Computed values

| crystal | space group | case | method | remark | result |
|---|---|---|---|---|---|
| wurtzite ZnO doped with 25% Be on the cation sites | - | (0001) film under 0% biaxial strain, one quasirandom Zn$_{36}$Be$_{12}$O$_{48}$ supercell, lowest of the unconstrained polarization-reversal paths found, 48 f.u. reversed | r2SCAN+rVV10 | - | transition-state volume per cation 21.02 Å³; c/a at the transition state 1.648; calculated band gap (at the transition state) 1.92 eV |
| the aqueous cleavage of the Si-C bond of Si(OSiH3)2(OH)-CH3 (a cluster model of a low-k organosilicate) by F⁻ with NH4⁺ | - | 3 further explicit waters, etchant at 1 mol/L, its parts already together, direct path with no adduct | PBE0-D3(BJ)/SMD//B3LYP-D4 | this method missed its lab check | ΔG(separated reactants → reactant complex) at 25 °C 14.9 kJ mol⁻¹; transition-state Gibbs energy measured from the separated reactants, for formation of the Si-F bond, breaking of the Si-C bond and transfer of H, 25 °C 179.7 kJ mol⁻¹; G(product complex) − G(separated reactants) at 25 °C -56.5 kJ mol⁻¹ |
| ordered Hf$_{0.5}$Zr$_{0.5}$O$_2$ | P-1 | $\mathrm{P_{O}}$, ordered alloy, host site 2i (neighbors: 1 × Hf, 2 × Zr, 1 × O, ⟨d⟩ = 2.20 Å) | DD-RSH-CAM | the carriers may be the host's own; a charge may not be stable; this method missed its lab check | q$_{min}$ (lowest stable charge state) -3 e |
| potassium- and Ta-codoped perovskite CaTiO$_3$ (2 K for Ca, 2 Ta for Ti, 8 f.u.) | - | single SQS, unstressed, space group Cc (No. 9) | HSE06 on r2SCAN+rVV10 geometries | not checked against measurements | calculated band gap 3.91 eV |
| fivefold site on the (01-12) surface of GaF$_3$ | - | reaction Ga(OiPr)2* + F* → Ga vacancy + GaF(OiPr)2(g) at a top Ga atom (originally bonded to 5 F), cell area 2.01 nm² | RPBE//r2SCAN+rVV10 | not checked against measurements; a state may be metastable | energy cost of releasing the etch product from the surface into the gas phase 1.00 eV |
| bulk SnO$_2$ (P42/mnm) in which Se substitutes for 4.17 mol% of the Sn (dopant density 1.1×10²¹ cm⁻³) | - | regularly spaced neutral dopants, constrained to the pristine r2SCAN cell, no SO coupling | HSE06 on r2SCAN geometries | not checked against measurements | Se p level center in the CB above the VBM 5.62 eV; bottom of the Se p level in the conduction band (above the valence band edge) 5.53 eV; highest energy of the Se p-derived level in the conduction band, above the VBM 5.74 eV; occupation of the Se p level in the conduction band 0.0 %; share on Se of the Se p level in the conduction band 43 % |
| monoclinic P21/c Hf$_{0.5}$Zr$_{0.5}$O$_2$ co-doped with Y (6.25%) and Ta (6.25%) on the cation sublattice | - | ε$_{xx}$ = ε$_{yy}$ = 0% referred to the polar phase's (001) plane, this phase's own lowest-energy orientation, one SQS realization, Hf$_{14}$Zr$_{14}$Y$_2$Ta$_2$O$_{64}$ | r²SCAN | not checked against measurements | total energy difference with respect to the Pca2_1 ferroelectric film -41.4 meV per formula unit |
| wurtzite GaN | P63mc | Ca on Ga's site next to P on N's site, in its lowest form at each charge | r²SCAN | the pair may not be bound; not checked against measurements | relaxation volume for q = -1, E$_F$ at the VBM 24.3 Å³; relaxation volume ΔV$_{rel}$ of the -1 charge state, Fermi energy at the conduction band edge 18.6 Å³; dE_f/dε_∥ ((001) biaxial strain, tension positive, charge state -1, E$_F$ = E$_{VBM}$) -530 meV/%; dE^f/dε under [100] uniaxial tension, charge state -1, E$_F$ = E$_V$ -179 meV/% |
| bimolecular surface step Ni(tmeda)Cl$_2$* + B* → Ni(tmeda)Cl* + BCl* on Ni(111) | - | tmeda: tetramethylethylenediamine | harmonic transition-state theory on rev-vdW-DF2 | this method missed its lab check on barriers; the path may rise further; only an estimate, as no saddle converged | log10 of the forward reaction rate per site in s⁻¹ at unit coverages and 200 °C 11.2; log10 of the forward reaction rate per site in s⁻¹ at unit coverages and 300 °C 11.3; log10 of the forward reaction rate per site in s⁻¹ at unit coverages and 400 °C 11.4; log10(k$_{rev}$/s⁻¹) at 300 °C, per site at unit coverages -2.8 |
| Br loss from MoBr$_4$* to give MoBr$_3$* and Br* on the Si-terminated (112) facet of tetragonal-phase MoSi$_2$ already carrying 8.1 Cl adatoms per nm² | - | A = 1.24 nm² | harmonic transition-state theory on r2SCAN+rVV10//rev-vdW-DF2 | the same calculation in rev-vdW-DF2 missed its lab check on clean surfaces' barriers; the layer has a lower arrangement that the search missed; the saddle has no imaginary mode on a rigid slab; the surface itself rearranges; the layer rearranges into a higher form than its reference, and a lower one may exist; may include a further rebuilding of the surface; may be too fast, as any rise to the separated fragments isn't counted | log₁₀ of the reaction probability per gas-surface collision at 300 °C, without blocking by the layer -17.8 |
| α-cristobalite SiO2(101) with 4.9 single silanols per nm² | - | reaction Ga-O-H* + AlMe3 → Ga-O-AlMe2* + CH4 (next cycle's ligand exchange; following O-H* + GaMe3 → O-GaMe2* + CH4 and then O-GaMe2* + H2O → O-GaMe(OH)* + CH4 and then O-GaMe(OH)* + H2O → O-Ga(OH)2* + CH4; the grafted Ga is bonded to one O and one OH of the surface), 1.63 nm² cell | r2SCAN+rVV10 | the starting surface has a lower form | energy of the slab's highest occupied state with respect to vacuum after reaction and desorption of any gaseous byproduct -6.53 eV; lowest unoccupied energy level of the product slab with respect to vacuum, without any gaseous by-product -1.74 eV; outward dipole of the supercell after the reaction and removal of any gaseous by-product, minus that of the pre-reaction surface -0.29 e Å |
| monoclinic HfO2 | P21/c | Sr on Hf's site next to interstitial Cu, charge +2, spin 1/2, about C1 symmetry, nucleus: Hf with 7 O at 2.03 to 2.26 Å, 3.12 Å from the atom with the most spin | HSE06 | - | Voronoi spin population of the atom -0.004 electrons; integrated d spin density inside the atomic PAW sphere -0.003 electrons |
| amorphous In-Ga oxide (In:Ga = 1:2) | - | O atom (neighbours Ga at 1.87 Å (which has 4 O), In at 2.06 Å (7 O), In at 2.18 Å (6 O); 3.84 Å from the defect) at an O vacancy (charge 0; the missing O was bonded to 1 In and 2 Ga; nearest metals Ga at 1.5 Å, In at 1.5 Å, Ga at 2.5 Å, Ga at 3.3 Å and In at 3.4 Å) | HSE06 ΔSCF on r2SCAN geometries | not checked against measurements; a learned potential made the glass | XPS chemical shift ΔE$_b$ of the O 1s level relative to its mean in the defect-free film 0.06 eV |
| SiH$_3$ adsorbed on Si-terminated PtSi(011) (axes b < a < c) with 17.7 Pt per nm² adsorbed beforehand | - | A = 1.58 nm² | rev-vdW-DF2 | this method missed its lab check on clean surfaces; a bond is so stretched that an adsorbate may be little more than its pieces | E$_{form}$ using SiH$_4$ gas and H$_2$ gas as references -1.73 eV; adsorption energy relative to that on the clean surface (positive = destabilized) -0.83 eV |
| hydrogen transfer from adsorbed SiHCl$_2$ to the Si-terminated HfSi(210) surface (b < c < a setting) to form adsorbed SiCl$_2$ | - | - | harmonic transition-state theory on RPBE//rev-vdW-DF2 | - | log10 k$_f$(200 °C) in s⁻¹ 8.5; log10 k$_f$(300 °C) in s⁻¹ 9.3; log10 k$_f$(400 °C) in s⁻¹ 9.9; log10(k$_{rev}$/s⁻¹) at 300 °C, per site at unit coverages 11.5 |
| Ga$_2$O$_3$ (amorphous) | - | Ga atom (with a share of the trapped electrons; neighbours O at 1.94, 1.96, 2.02 and 2.02 Å; nearest metal Ga at 2.42 Å; 3.49 Å from the defect) at an O vacancy holding one H (charge -1; as H on metal; the missing O was bonded to 3 Ga; nearest metals Ga at 1.9 Å, Ga at 2.0 Å, Ga at 2.2 Å, Ga at 3.0 Å and Ga at 3.2 Å) | LAK on r2SCAN geometries | such values missed their lab check; a learned potential made the glass; metals trap two of the electrons | ⁷¹Ga C_Q -17.0 MHz; asymmetry parameter η of the electric field gradient tensor 0.39 |
| B3 AlAs | - | $\mathrm{O_{As}}$, charge -1, Cs symmetry, atom: the defect's O, with 3 Al as neighbours | r²SCAN | - | Einstein frequency along the stiffest axis (all other atoms fixed) 524 cm-1; Einstein-oscillator wavenumber ν̃_E for one atom vibrating along its second-stiffest axis in an otherwise rigid lattice 379 cm-1; Einstein wavenumber along the softest principal axis (all other atoms fixed) 272 cm-1 |
| unfunctionalized NiAl(110) | - | ordered monolayer of the phosphonic acid C12H24F3O3P (R-PO(OH)2 → RPO3H* + ½ H2, R = 12,12,12-trifluorododecyl), coverage 2.89 molecules nm⁻², 1 per surface cell | optB88-vdW on rev-vdW-DF2 geometries | not checked against measurements | reaction energy per molecule relative to the uncoated surface and gas-phase molecules (negative = favorable) -3.86 eV |
| In-Ga-Zn oxide (amorphous, 2:3:1 metal atomic ratio) | - | O atom (neighbours Ga at 1.76 Å (which has 3 O), In at 2.06 Å (6 O), Zn at 2.17 Å (5 O); 3.11 Å from the defect) at an O vacancy (charge +2; the missing O was bonded to 2 In and 2 Ga; nearest metals Ga at 2.4 Å, In at 2.5 Å, Ga at 2.6 Å, In at 2.9 Å and In at 3.6 Å) | r2SCAN ΔSCF | not checked against measurements; a learned potential made the glass; without the cell's charged background, about 0.2 eV higher per unit of positive charge | XPS chemical shift ΔE$_b$ of the O 1s level relative to its mean in the defect-free film 0.10 eV |
| Ru(acac)2(CO)2 adsorbed on Al-terminated RuAl(100) precovered with 22.3 Ru per nm² | - | 1.61 nm² cell, acac: acetylacetonate | RPBE//rev-vdW-DF2 | the same calculation in rev-vdW-DF2 missed its lab check on clean surfaces; the program warned about an electronic state; the search may have missed a lower arrangement of the layer; it binds differently on the clean surface | adsorption energy relative to that on the clean surface (positive = destabilized) 0.49 eV |
| N adsorbed on clean W(110), coverage 4.7 nm⁻² | - | reaction 1/2 N2(g) → N(surface), cell area 0.85 nm² | r2SCAN+rVV10 | this method missed its lab check | average reaction energy from zero to this coverage -2.18 eV; mean reaction energy between 3.5 nm⁻² and this coverage -1.89 eV |
| cubic La$_2$O$_3$ | Ia-3 | $\mathrm{Pt_{i}}$ | DD-RSH-CAM | a lower state may be missing; the carriers may be the host's own; a charge may not be stable; a further charge may be stable; this method missed its lab check | maximum stable charge state 5 e |
| AlH(CH$_3$)$_2$* → Al(CH$_3$)$_2$* + H* on an Al$_3$Sc(111) slab (Al/Sc-terminated) with a preadsorbed Cp coverage of 3.0 nm⁻² | - | A = 2.03 nm² | optB88-vdW//rev-vdW-DF2 | the same calculation in rev-vdW-DF2 missed its lab check on clean surfaces' barriers; the surface itself rearranges; may include a further rebuilding of the surface; the clean surface was searched harder than the layer; the clean surface's cell may differ in width | coverage-induced shift of the transition-state energy from its clean-surface value, both relative to the gas phase 0.34 eV |
| In$_2$O$_3$ (amorphous) | - | O atom (bonded to 4 In; 3.10 Å from the defect) at interstitial H (charge -1; as a hydroxyl; nearest metals In at 2.5 Å, In at 2.7 Å, In at 2.9 Å, In at 2.9 Å and In at 3.1 Å) | r²SCAN | not checked against measurements; a learned potential made the glass; the structure isn't a minimum in HSE06; it may ionize in a larger cell; metals trap two of the electrons, and in HSE06 such forms are almost never as stable as charge +1; without the cell's charged background, about 0.2 eV higher per unit of positive charge; with the core hole its sign may differ | initial-state O 1s binding energy relative to the average for oxygen in the defect-free film -0.16 eV; defect-induced initial-state shift in the O 1s binding energy of the same atom -0.43 eV |
| InAl3As4 | P-43m | Cu on Al's site, an ordered alloy | r²SCAN | the spin is unsure | N$_{unpaired}$ (q = -1) 1; N$_{unpaired}$ (q = -2) 0.0 |
| TiSi | Pnma | $\mathrm{Zr_{Ti}}$, Δμ$_i$ ≤ 0 and vacancy E$_f$ ≥ 0 as the only bounds on the rich limits, no limits from other compounds | PBEsol on r2SCAN geometries | not checked against measurements | Zr impurity formation energy in the Ti-rich limit, referenced to bulk Zr -0.04 eV; Zr impurity formation energy in the Si-rich limit, referenced to bulk Zr -1.74 eV |
| alpha-TeO2 | P41212 | Mn on Te's site | r²SCAN | - | nearest-neighbor Mn-O distance (charge state -1) 1.85 Å; Mn displacement from the ideal lattice site, charge state -1 0.49 Å; nearest-neighbor Mn-O distance (charge state -2) 2.01 Å; Mn displacement from the ideal lattice site, charge state -2 0.18 Å |
| monoclinic ZrO$_2$ | P2$_1$/c | $\mathrm{Ti_{Zr}}$-$\mathrm{Ge_{Zr}}$ pair, charge +1, spin 1/2, about C1 symmetry, nucleus: O with 1 Ti at 2.02 Å, 2 Zr at 2.23 to 2.35 Å and 1 O at 2.30 Å, with the most spin | HSE06 | a lower, rearranged state exists | isotropic ¹⁷O hyperfine constant A$_{iso}$ -61.6 MHz; anisotropic part b of the ¹⁷O hyperfine interaction (A∥ = a$_{iso}$ + 2b) -111 MHz; ¹⁷O NQCC -10.9 MHz; η$_Q$ 0.22; Voronoi spin population of the atom 0.718 electrons; s-orbital spin population in the atom's PAW sphere 0.013 electrons |
| layered hexagonal AlN alloyed with In and Gd (12.5% and 12.5% of the cation sublattice, respectively), flat layers imposed | - | stress-free, Al$_{36}$In$_6$Gd$_6$N$_{48}$ SQS supercell, one configuration | HSE06 on r2SCAN+rVV10 geometries | not checked against measurements; 4f levels left out | valence-band-edge shift from the wurtzite phase, referenced to the anions 0.97 eV; CBO with respect to the wurtzite phase (anion-aligned, positive if higher than in wurtzite) 0.17 eV |
| the reaction Ir(CH2CHCH2)2(CH2CHCH)* → Ir(CH2CHCH2)2* + CH2CHCH* on Ir(100) | - | - | RPBE//rev-vdW-DF2 | - | activation barrier relative to the adsorbed reactant 0.27 eV |
| a-C:H with 36 at.% H (modeled as C$_{96}$H$_{54}$) | - | reaction C=C + NH3 → C(NH2)-CH of one molecule with one C=C bond, at one 1.32 Å bond picked as typical, with the attacked C bonded to 3 C, and the double bond's other C to 3 C at angles of 116° and 126° to the bond, in the product | r2SCAN+rVV10 | the glass is a bond-switching model | distance from the attacked C to the double bond's other C 1.53 Å; distance from the molecule-derived N to the attacked C site 1.47 Å; N(molecule)–H(transferred) distance 2.03 Å; distance from the double bond's other C to the transferred H 1.08 Å |
| OH⁻-induced cleavage of the Si-C bond of SiF$_3$-CH$_2$NH$_2$ in water (cluster model of an as-deposited or plasma-treated low-k film) | - | 3 additional explicit water molecules, 1 M etchant, associative mechanism | B3LYP-D4/C-PCM | this method missed its lab check | free-energy increase ΔG at 25 °C between the two states identified by ωB97M-V as setting the barrier 130.4 kJ mol⁻¹ |